formula, symmetry, system, method, remark, hole eff. mass (directional harmonic avg.) [mₑ]
BiSnSbTe4, P2/m, "two-dimensional crystal, 2 layers", LAK, -, 0.363
MnBa2B2O6, C2/m, -, PBEsol, not the ground state; doubtful, 1.868